Computed values

| Formula | Symmetry | Theory | Result |
|---|---|---|---|
| C6H6ClCuNO3 | P-1, No. 2 | r2SCAN+rVV10 shifted to the HSE06 gap | n(0) 1.76; ε∞ 3.10; real part of the complex refractive index at 589 nm 1.80; birefringence Δn at long wavelengths 0.265; birefringence at a wavelength of 589 nm 0.284; νd 28 |
| Cs5CuO2Se | P4/mmm, No. 123 | r2SCAN+rVV10 shifted to the HSE06 gap | n(0) 1.85; ε∞ 3.42; real part of the complex refractive index at 589 nm 1.93; birefringence Δn at long wavelengths 0.019; birefringence at a wavelength of 589 nm 0.035; direct-transition absorption onset at α = 1 × 10⁴ cm⁻¹ 2.66 eV |
| CsHgAuSe2 | Cmme, No. 67 | r2SCAN+rVV10 shifted to the HSE06 gap | n(0) 2.54; ε∞ 6.43; real part of the complex refractive index at 589 nm 2.85; birefringence Δn at long wavelengths 0.075; birefringence at a wavelength of 589 nm 0.069; direct-transition absorption onset at α = 1 × 10⁴ cm⁻¹ 2.35 eV |
| Ag7S2ClF2 | Imm2, No. 44 | r2SCAN shifted to the HSE06 gap | n(0) 2.50; ε∞ 6.25; real part of the complex refractive index at 589 nm 2.87; birefringence Δn at long wavelengths 0.160; birefringence at a wavelength of 589 nm 0.459; direct-transition absorption onset at α = 1 × 10⁴ cm⁻¹ 2.03 eV |